GeSc2Te4 (I-4) by PET-MAD-S 1.6 (machine-learned potential) => G_H 5.06 GPa, E_VRH 13.96 GPa, stiffness matrix element C11 25.26 GPa, stiffness matrix element C12 17.37 GPa, stiffness matrix element C13 16.50 GPa, stiffness matrix element C33 24.15 GPa